Computed values

With r2SCAN, we obtain for the (101) surface of ScO [Pmmn] (ending in 2 O over O) a work function Φ of 3.2 eV. Calculations on the Fe8N (110) surface [I4/mmm, No. 139] (terminated by 4 Fe, with Fe4N beneath) with r2SCAN yield a work function Φ of 4.8 eV. Calculations on the NbFeGe (010) surface [Amm2, No. 38] (terminated by a half layer of Fe, with NbFeGe beneath) with r2SCAN yield a work function Φ of 4.4 eV. Calculations on the HgIn4Te2Se (001) surface [P2/m, No. 10] (terminated by a half layer of In, with HgTe beneath) with r2SCAN+rVV10 yield a work function Φ of 4.2 eV. Calculations on the Sc4GeS3 (101) surface [I4/mmm, No. 139] (terminated by a half layer of ScS, with ScS and ScGe beneath) with r2SCAN yield a work function Φ of 2.8 eV. Calculations on the V4MoFe (001) surface [P4/mmm, No. 123] (Fe-terminated, with V beneath) with r2SCAN yield a work function Φ of 4.0 eV. With r2SCAN, we obtain for the SrAu2Si2 (101) surface [I4/mmm, No. 139] (terminated by a half layer of Sr, with Au beneath) a work function Φ of 2.9 eV. Calculations on the MgPdSi (001) surface [P21/c, No. 14] (terminated by a half layer of Pd, with Mg beneath) with r2SCAN yield a work function Φ of 4.0 eV.